Computed values

Q: What does HSE06+D3(BJ) give for a neutral sulfur-site vacancy (site 3 of 3) in S3Se4Sn4Te (Pm) (vs. pure elements, 24 atoms/cell) (remark: doubtful: it includes the strain energy of another functional's geometry)?
A: The formation energy is 1.9 eV.

Q: What does r2SCAN give for the (110) surface of PdAuSn (I4mm) (12.5 Å film)?
A: The density of states within about 0.2 eV of the Fermi level is 0.288 states/eV per atom.

Task: estimate the OFR2 result for SiTi2 (P-62m).
Answer: density of states within about 0.2 eV of the Fermi level 0.570 states/eV per atom

Q: What does PBEsol give for a (11-20) film of Ti6GaN (about 12 Å thick (on the ordered crystal's own axes))?
A: The density of states within about 0.2 eV of the Fermi level is 1.220 states/eV per atom.